AMSET without the carriers' screening of phonons (r²SCAN's bands fitted to HSE06's, with spin-orbit coupling) run on AgCuZnSiSe4 (I-4) finished: mobility of holes at 300 K by AMSET = 71 cm²/(V s), peak power factor with holes at 300 K by AMSET = 8.2 μW/(cm K²), Seebeck coefficient with 10¹⁹ holes per cm³ at 300 K by AMSET = 258 μV/K, peak figure of merit with holes at 300 K for an assumed lattice = 0.18, mobility of holes at 300 K by AMSET along the second-best axis = 74 cm²/(V s), rate at which polar phonons scatter holes in the pure crystal at 300 K = 36.8 per ps
AMSET without the carriers' screening of phonons (r²SCAN's bands fitted to HSE06's, with spin-orbit coupling) run on HgCd2S3 (Cmc21), temperature: 300, bands: hse06, carriers: holes, doping: 19 finished: mobility of holes at 300 K by AMSET = 12 cm²/(V s), mobility of holes at 300 K by AMSET along the second-best axis = 13 cm²/(V s), share of polar phonons in the pure crystal's scattering of holes at 300 K = 90 %, rate at which polar phonons scatter holes in the pure crystal at 300 K = 125.8 per ps, mobility with 10¹⁹ holes per cm³ at 300 K by AMSET = 10 cm²/(V s), conductivity with 10¹⁹ holes per cm³ at 300 K by AMSET = 15 S/cm
AMSET without the carriers' screening of phonons (r²SCAN's bands fitted to HSE06's, with spin-orbit coupling) run on orthorhombic GaNOZn (Pmc21) finished: mobility of holes at 300 K by AMSET = 38 cm²/(V s), peak power factor with holes at 300 K by AMSET = 7.5 μW/(cm K²), Seebeck coefficient with 10¹⁹ holes per cm³ at 300 K by AMSET = 380 μV/K, peak figure of merit with holes at 300 K for an assumed lattice = 0.21, mobility of holes at 300 K by AMSET along the second-best axis = 14 cm²/(V s), rate at which polar phonons scatter holes in the pure crystal at 300 K = 32.3 per ps
AMSET (r²SCAN's bands fitted to HSE06's, with spin-orbit coupling) run on hexagonal delafossite copper scandium oxide, temperature: 300, bands: hse06, carriers: holes, doping: 19 finished: mobility of holes at 300 K by AMSET = 12 cm²/(V s), mobility of holes at 300 K by AMSET along the second-best axis = 17 cm²/(V s), share of polar phonons in the pure crystal's scattering of holes at 300 K = 97 %, rate at which polar phonons scatter holes in the pure crystal at 300 K = 46.9 per ps, mobility with 10¹⁹ holes per cm³ at 300 K by AMSET = 7 cm²/(V s), conductivity with 10¹⁹ holes per cm³ at 300 K by AMSET = 11 S/cm [measured: CuScO2 (phase not stated): hole mobility 0.2 cm²/(V s)]